EAM (force field) gives Zr3Co2Cu3 in P-62m (remark: doubtful: it relaxed to a cell whose proportions differ from the given one's by over 8%) a bulk modulus B0 of 136 GPa.
DFT (r2SCAN) predicts that orthorhombic NbRhP (niobium rhodium phosphide) in Pnma has an a of 6.350 Å, a unit cell dimension b of 3.746 Å and a cell parameter along the c axis of 7.154 Å.
r2SCAN+D3(BJ) predicts that a neutral Se vacancy (next to 3 Hf) in HfTaS2Se2 in P3m1 (24-atom cell) has an average outward relaxation of the first-neighbor shell around the defect of -0.015 Å and a maximum host-atom displacement of 0.038 Å.
optB88-vdW predicts that O substituting for N (site 3 of 3) in Hf2MoN3 in P-6m2 (1 in 24) has an average DOS within approximately ±0.4 eV of the Fermi level of 0.528 states/eV per atom.
SG4 gives a tetragonal Ta-W-Mo compound TaW2Mo(110) slab in P4mm (6.7 Å film) (remark: doubtful: it includes the strain energy of another functional's geometry) a surface energy per unit area of 3.54 J/m^2.
DFT (PBEsol) predicts that a trigonal Nb-V-Mo compound Nb4V2Mo3(0001) slab in P-3m1 (16.3 Å film) has a WF of 4.06 eV.
DFT (r2SCAN) predicts that a neutral In vacancy in ScTi2InC in P4/mmm (30-atom cell) has an average DOS within approximately ±0.4 eV of the Fermi level of 0.790 states/eV per atom.
DFT (PBEsol) gives a neutral Co monovacancy in rhombohedral Ru-Co compound Ru5Co in R32 (24-atom cell, Ru-rich) a formation energy of 2.78 eV.
DFT (r2SCAN) predicts that a rhombohedral Co-Ag-Cu compound CoAg2Cu(11-20) slab in R3m (6.8 Å film) has a WF of 4.14 eV.
r2SCAN+D3(BJ) gives a neutral N monovacancy (site 1 of 8) in monoclinic ScAlN2 (scandium aluminum nitride) in Pm (32-atom cell) (remark: doubtful) a total spin magnetic moment of the cell of 0.125 μB and a maximum site-projected spin moment of 0.017 μB.
PBEsol+DMFT gives Al substituting for Mg in MgLaNi2P2 in P-3m1 (1 in 4) a maximum long-time d-shell magnetic moment in the paramagnetic phase of 0.065 μB and a largest equal-time local magnetic moment of any d shell of 0.945 μB.
HISS gives a trigonal TlRuTeO6(11-20) slab in P312 (5.3 Å film) (remark: doubtful) an ionisation energy of 7.73 eV.